DFT results

Q: What does MACE-MPA-0 (machine-learned potential) give for SnO (Fm-3m) (remark: doubtful: it includes the strain energy of another functional's geometry)?
A: The total energy referenced to form 1 of the Cmce (formerly Cmca) structure is 370.6 meV per atom.